Simulation summary

The (100) surface of Ag3Cu (P4/nmm) (8.5 Å film) was studied in DFT-LDA (remark: doubtful), where its density of states within about 0.2 eV of the Fermi level equals 0.357 states/eV per atom. Within GGA-PBEsol, BRh6Zn5(001) (Immm, orthorhombic) (18.4 Å thick film) is found to have a density of states within about 0.2 eV of the Fermi level of 0.669 states/eV per atom. Within HSE, a (110)-cut slab of InY2Zn (roughly 8 Å in thickness, outermost In sites occupied by Al) is found to have a density of states within about 0.2 eV of the Fermi level of 0.582 states/eV per atom. A nanosheet of HfSTe5Zr2 (Cm, monoclinic) (2-layer slab) was studied in DFT-LDA, where its density of states within about 0.2 eV of the Fermi level equals 0.242 states/eV per atom. Within r²SCAN, Au2Cu13(100) (P-1, triclinic) (10.7 Å thick film) is found to have a density of states within about 0.2 eV of the Fermi level of 0.273 states/eV per atom. Within HSE, Nb5Te4(101) (I4/m, tetragonal) (3.4 Å thick film) is found to have a density of states within about 0.2 eV of the Fermi level of 0.459 states/eV per atom. Within HSE, CuNb3Ru4(100) (I4/mmm, tetragonal) (6.6 Å thick film) is found to have a density of states within about 0.2 eV of the Fermi level of 0.673 states/eV per atom. IrSnSrZn(11-20) (R3m, rhombohedral) (6.6 Å thick film) was studied in HSE, where its density of states within about 0.2 eV of the Fermi level equals 0.351 states/eV per atom. Ir2SiZr(001) (Cmcm, orthorhombic) (13.8 Å thick film) was studied in GGA-PBEsol, where its density of states within about 0.2 eV of the Fermi level equals 0.687 states/eV per atom. Within HSE, CGeSi (Cm, monoclinic) is found to have a density of states within about 0.2 eV of the Fermi level of 0.055 states/eV per atom. Within HSE, In4Rh3(0001) (R-3m, rhombohedral) (7.2 Å thick film) is found to have a density of states within about 0.2 eV of the Fermi level of 0.496 states/eV per atom. Mo2O6W(100) (P42/mnm, tetragonal) (7.4 Å thick film) was studied in GAM, where its density of states within about 0.2 eV of the Fermi level equals 0.461 states/eV per atom. Within HSE, the (10-10) surface of Mg4Au3In (R-3m) (5.4 Å film) (remark: doubtful: the cells may differ in a second way, such as a distortion that only some of them made, so their differences needn't come from the stated change) is found to have a density of states within about 0.2 eV of the Fermi level of 0.342 states/eV per atom. Sr2NiCu (P63/mmc) was studied in HSE, where its density of states within about 0.2 eV of the Fermi level equals 0.601 states/eV per atom. Within GAM, CoSn2(100) (I4/mcm, tetragonal) (6.3 Å thick film) is found to have a density of states within about 0.2 eV of the Fermi level of 0.782 states/eV per atom. Within r²SCAN, Eu2O2S (P-3m1, trigonal) is found to have a density of states within about 0.2 eV of the Fermi level of 0.672 states/eV per atom, a spin polarisation near the Fermi level of 99.99 % and a largest spin moment on one atom of 6.101 μB.